First-principles data

SiO2(101) (α-cristobalite, single SiOH: 4.9 nm⁻²), adsorbed product of the step O-H* + SiH2(NEt2)2 → O-SiH2(NEt2)* + HNEt2, coverage 0.61 per nm² by r2SCAN on r2SCAN+rVV10 geometries (remark: the product may have lower forms) => vacuum level (VL) shift due to the adsorbate, referenced to the adsorbate-free surface -0.55 eV